Computed values

compound  case  method  remark  stable charge with the Fermi level at the VBM of In0.5Ga0.5As [e]  stable charge with the Fermi level at the CBM of In0.5Ga0.5As [e]
As-on-Ga substitution close to the Al2O3/In0.5Ga0.5As(001) interface, In0.5Ga0.5As cation-terminated  3.1 Å into the In0.5Ga0.5As from interface 1, the upper cation-terminated (001) face of In0.5Ga0.5As against Al2O3, at a site bonded to 4 As  HISS  one site in one model; shallow levels aren't counted; the defect moves or rebonds away from this site  2  0.00